First-principles data

At the rev-vdW-DF2 level, BHOC(CF3)(CHC(CF3)(O)) adsorbed on Ir(100) (remark: this method missed its lab check) shows a ΔE_f (references: BH3(g), H2O(g), CH4(g), HF(g), H2(g)) of 5.62 eV.
At the PW6B95-D3(BJ)//ωB97X-D3(BJ) level, a gas-phase oxidative-addition intermediate (reactants RhCl(CO)2 + GeH4, product RhH(GeH3)Cl(CO)2) (singlet, with both the old and the new bonds) (remark: not checked against measurements) shows a relative enthalpy ΔH at 298 K (isolated reactants taken as zero) of -70.0 kJ/mol.
At the rev-vdW-DF2 level, Ru(CO)4 adsorbed on Ru/Si-terminated CsCl-type RuSi(110) precovered with 5.1 Cl per nm² (0.97 nm² cell) (remark: this method missed its lab check on clean surfaces; the layer rearranges into a higher form than its reference, and a lower one may exist; it may split as it lands) shows an E_ads − E_ads(clean surface), positive if weaker of 0.24 eV.
According to RPBE, Cu diffusion along the Rh(111)/Si-terminated 3C-SiC(111) coincidence interface (matched at 4:3 surface cells, rotated by 30°, SiC strained by 0.7% and 0.7%) (remark: the same calculation in r2SCAN missed its lab check; an idealized interface) has an activation energy for diffusion along [-101] (including any defect formation energy) of 2.81 eV and an activation energy for diffusion along [1-21] (including any defect formation energy) of 2.81 eV.